formula; case; theory; atoms-in-molecules (AIM) charge on Hf in the ground state [e]; q_Bader(Hf) with the core hole (hole charge included) [e]
surface-hydroxylated m-HfO2(001) (7.6 OH_br/nm²); "surface Hf atom (bonded to 6 O, and to N of the adsorbate; 1.1 Å below the adsorbate-free surface's top heavy atom) beside intact adsorbed N2H4, coverage 0.95 per nm²"; r2SCAN on r2SCAN+rVV10 geometries; 2.62; 2.77